DFT results

Q: What does r2SCAN+rVV10 give for the (101) surface of CdInBr3 (Pnma)?
A: The surface energy is 0.24 J/m2.

Q: What does r2SCAN+rVV10 give for a (2 1 1)-oriented surface of TiNbRu2 (Fm-3m, #225)?
A: The surface energy is 2.79 J/m2.